CuPdAl2O4 (R-3m)
functional: r²SCAN, from the optical spectrum
intraband plasma frequency: 2.84 eV

Li3Ti2O5 (Immm)
functional: r²SCAN+U
bulk elastic modulus: 152 GPa

YAuO2 (R-3m)
functional: r²SCANh
atomic volume: 16.4 Å3/atom

ordered Mg0.5Zn0.5SiN2 (P21), (203) facet
functional: r²SCAN
remark: may be polar
surface energy γ: 2.28 J/m2

Ba3SnS (R3c)
functional: a learned potential
MLIP-relaxed energy of the most stable alternative polymorph from a structure search relative to the MLIP-relaxed crystal: -47 meV atom⁻¹

DyS (Fm-3m)
functional: r²SCAN
mass density: 7.76 g/cm³
DOS at EF: 0.42 per eV per atom

Tl2Zn3Te4 (Ibam), temperature: 300
functional: Boltzmann equation in r²SCAN+rVV10
mean relative phonon linewidth at 300 K (dispersion-corrected r2SCAN): 15.7 %

yttrium sulfide (C2/m)
functional: HSE
calculated minimum direct band gap: 2.27 eV
expt.: Y2S3 (monoclinic, P21/m): band gap = 2.58 eV

K4CuIn5Se10 (Cc)
functional: r²SCAN
formation energy: -0.97 eV per atom

Cu5HgSn2Te4Se4 (P2)
functional: r²SCAN
atomic volume: 26.1 Å3/atom

magnesium fluoride (P42/mnm), temperature: 300, grain: 20
functional: Boltzmann equation in PET-MAD, on a structure that the potential relaxed and DFT didn't
average lattice thermal conductivity at 300 K for a grain size of 20 nm (BTE, machine-learning potential): 11.98 W/m·K

ZrNb3O6 (P6322), (10-10) facet
functional: r²SCAN
electron work function: 3.22 eV

YSc3 (Cmcm)
functional: r²SCAN
net spin moment: 0.00 μB/atom

Re2OsAl2 (I4/mmm)
functional: r²SCAN, with independent particles
film k at 193 nm: 2.25
n (film, λ = 193 nm): 1.80
absorber thickness for OD = 3 at λ = 193 nm: 47 nm

Tc2Os3C (P63/mmc), (20-21) facet
functional: r²SCAN
surface energy γ: 2.74 J/m2

Li2HfMoO6 (R3)
functional: r²SCANh
calculated minimum direct band gap: 3.88 eV
mass density: 6.06 g/cm³
energy relative to the most stable decomposition products: 99 meV atom⁻¹